compound & space group & case & theory & remark & result \\
\hline
SrLaCo & Cmcm & - & HSE06 hybrid DFT & - & computed energy band gap 0.00 eV \\
Ca2ScCu9(100) & C2/m, #12 & 4.1 Å thin film & r2SCAN+D3(BJ)-ATM & - & surface energy γ 1.32 J/m² \\
InAsP2Se6 & P2_1, #4 & - & MACE-MPA-0 (machine-learned potential) & doubtful: it relaxed to a cell whose proportions differ from the given one's by over 8% & Debye characteristic temperature from elastic data 103.1 K \\
rock-salt ScN & Fm-3m & Y substituting for Sc, 1 in 27 & r2SCAN+SOC & - & substitutional energy 1.02 eV \\
MgCd7Te8 & Fmm2 & neutral Te vacancy (site 3 of 4), 32-atom cell, from the pure elements & DFT (PBEsol) & - & energy of formation 2.60 eV \\
TiRuP & P31m, #157 & substitutional S on the P site (next to 6 Ru and 3 Ti), 1/9 substitution & DFT (PBEsol) & - & substitutional energy 0.91 eV \\
Hg2Zn3Se2S2Te & Pm, #6 & - & DFT (PBEsol) & - & average volume per atom 24.7 A^3/atom \\
Al5NAs3Sb & Cm, #8 & substitutional Si on the As site (site 1 of 3), 1/18 substitution & r2SCAN meta-GGA & - & substitutional energy 1.90 eV \\
InRhF6 & R-3, #148 & substitutional Mn on the Rh site, 1/4 substitution & DFT (PBEsol) & - & computed largest E_g near the Fermi energy 0.934 eV; computed energy gap between occupied and unoccupied states 0.000 eV \\
ZrTi6Ge4 & C2/m, #12 & substitutional Si on the Ge site (10-fold site), 1/12 substitution & DFT (PBEsol) & - & DOS within ~0.4 eV of E_F 0.943 states/eV per atom \\
Sc6SeS5(010) & C2/m, #12 & 5.5 Å thin film & r2SCAN+SOC & - & DOS within ~0.2 eV of E_F 0.655 states/eV per atom \\
Y2Cr2CSi2 & C2/m, #12 & substitutional Sb on the Si site, 1/8 substitution & PET-MAD-S 1.6 (machine-learned potential) & - & substitutional energy 0.51 eV \\
ScHfP2(110) & I4_1/amd, #141 & 9.2 Å thin film & DFT-LDA & - & electron work function 3.85 eV \\
Sc2Pd4ZnIn & R-3m, #166 & substitutional Mg on the Sc site, 1/8 substitution & DFT (PBEsol) & - & substitutional energy 0.73 eV \\
V2Ir3Al & P4/mmm, #123 & - & HSE06 hybrid DFT & doubtful: it includes the strain energy of another functional's geometry & E_f -0.77 eV per atom \\
GeSi2 & P2_1/m, #11 & - & HSE06 hybrid DFT & - & computed largest E_g near the Fermi energy 1.012 eV; computed energy gap between occupied and unoccupied states 1.012 eV \\
K3AlO3 & C2/m, #12 & neutral O monovacancy (3-fold site), 28-atom supercell, referenced to the pure elements & SevenNet-0 (machine-learned potential) & - & energy of formation 5.82 eV \\
La4Bi2AsN2(010) & C2/m, #12 & 8.3 Å thin film & DFT (PBEsol) & - & E_vac − E_CBM 2.56 eV \\
BaAuSbTe3 & P21/m & (010) surface, 8.9 Å film & HSEsol & - & computed smallest direct gap 1.251 eV \\
defect chalcopyrite cobalt thiogallate & - & - & HSE06 hybrid DFT & - & computed largest E_g near the Fermi energy 3.035 eV; computed energy gap between occupied and unoccupied states 3.035 eV; maximum spin magnetic moment on a single atom 2.587 μB \\
Cs2AgF5 & P4/mmm, #123 & substitutional Ba on the Cs site, doped with 25% barium & PBEsol+SOC & doubtful: the cells may be in different spin or electronic states, so their differences needn't come from the stated change & net spin magnetisation per cell 0.094 μB; maximum spin magnetic moment on a single atom 0.038 μB \\
Zr2TiAl3 & P63/mmc & neutral Ti vacancy, 36-atom cell, from the pure elements & DFT (PBEsol) & - & energy of formation 1.21 eV \\
ScAgZn2 & F-43m, #216 & - & r2SCAN meta-GGA & - & DOS within ~0.2 eV of E_F 0.387 states/eV per atom; Fermi-surface average of v_F 6.189 10⁵ m/s \\
Y2TiPt3Al4 & P-4m2, #115 & neutral Al monovacancy (site 3 of 3), 30-atom simulation cell & HSE06 hybrid DFT & - & DOS within ~0.4 eV of E_F 0.550 states/eV per atom \\